First-principles data

formula  symmetry  system  functional  remark  result  experimental value
Zr3RhCo2Ga3  P-62m  -  PET-OMat-S (machine-learned potential)  -  volume 16.1 Å³ per atom  -
TaSiTe  P4/nmm, no. 129  Se_{Te} defect, 1 in 8  N12  doubtful: it includes the strain energy of another functional's geometry  substitution energy -0.43 eV  -
HfMo₂Ga₂  -  film, in (100) orientation,, about 10 Å thick (on the ordered crystal's own axes), with In for the outermost Ga  DFT (PBEsol)  -  work function 4.44 eV  -
M-type GdTaO₄ (110) surface  C2/c, no. 15  4.8 Å film  DFT (PBEsol)  -  electron affinity 2.27 eV  -
FeB-type TiSi  Pnma, no. 62  Mg_{Si} defect, 6.25% Mg  BEEF-vdW  -  density of states within about 0.4 eV of the Fermi level 0.496 states/eV per atom  -
zircon-type ZrSiO₄  -  Ga_{Si} defect, 1 in 6  DFT (r2SCAN)  -  substitution energy 6.33 eV  -
HfW₂TiO₈  Immm, no. 71  -  BEEF-vdW  doubtful: it includes the strain energy of another functional's geometry  formation energy -2.53 eV per atom  -
BaCa₂LaNi  P4/mmm, no. 123  -  hybrid DFT (HSE06)  -  density of states within about 0.4 eV of the Fermi level 0.709 states/eV per atom  -
Hf₂ZrC₂N (112̄0) surface  P3m1, no. 156  9.8 Å film  hybrid DFT (HSE06)  -  theoretical band gap 0.00 eV  -
La3Pt4Ge2  C2/m  (110) surface, 8.0 Å film  hybrid DFT (HSE06)  -  work function 3.32 eV  -
PdTl₂Br₄Cl₂  I4/mmm, no. 139  -  DFT (PBEsol)  -  highest zone-centre vibration of the computed cell 340.1 cm⁻¹  -
Co₂NiGa₃ (110) surface  P4/mmm, no. 123  3.9 Å film  hybrid DFT (HSE06)  -  theoretical band gap 0.00 eV  -
Sn₃S₄Se₂  -  two-dimensional crystal  DFT (r2SCAN)  -  lattice constant a 3.729 Å; lattice constant b 19.33 Å; height between the outermost atoms 3.244 Å  -
CoRhAs₂  P2₁/m, no. 11  -  PET-OMat-S (machine-learned potential)  -  volume 14.7 Å³ per atom  -
ZnMoN₂ (112̄0) surface  P6₃mc, no. 186  5.8 Å film  DFT (r2SCAN)  -  surface energy 2.63 J/m²  -
InGa6PN3Sb3  Cm  -  DFT (PBEsol)  -  volume 18.8 Å³ per atom  -
Ca2In2Bi3  C2/m  (110) surface, 8.7 Å film  DFT (PBEsol)  -  density of states within about 0.2 eV of the Fermi level 0.391 states/eV per atom  -
RbCdSbBr5Cl  P1  -  DFT (PBEsol)  -  formation energy -1.12 eV per atom  -
Y₂SiS (001) surface  I4₁/amd, no. 141  11.3 Å film  optB88-vdW  doubtful: it includes the strain energy of another functional's geometry  surface energy 0.94 J/m²  -
chalcopyrite ZnGeAs2  I-42d  Ta substituting for Ge, 10% Ta  RS-DDH  -  theoretical widest gap near the Fermi level 0.555 eV; theoretical gap between filled and empty levels 0.555 eV; net spin moment of the cell 1 μB; largest spin moment on one atom 0.506 μB  undoped ZnGeAs2 (I-42d): band gap = 1.15 eV
PaP₂  P4/nmm, no. 129  Vac_{Pa}⁰ defect, 24-atom cell, P-rich  MACE-MPA-0 (machine-learned potential)  -  formation energy 1.96 eV  -
Ti3Ru2  P4/mmm  (101) surface, 9.0 Å film  DFT (r2SCAN)  -  mean distance to the nearest neighbour 2.551 Å; distance between the film's outermost nuclei 8.238 Å; shortest distance between two atoms 2.393 Å  -
Pt3CuAl2  P4/mmm  Ag substituting for Cu, 1 in 4  DFT (r2SCAN)  -  lattice constant a 2.849 Å; lattice constant c 10.55 Å; mean distance from the doped site to its 12 nearest neighbours 2.802 Å; change in volume per atom 1.917 %  -
Hf₂TiGa₂  P4/mbm, no. 127  -  DFT (PBEsol)  -  density of states within about 0.4 eV of the Fermi level 1.002 states/eV per atom; spin polarisation near the Fermi level -1.21 %; largest spin moment on one atom 0.490 μB  -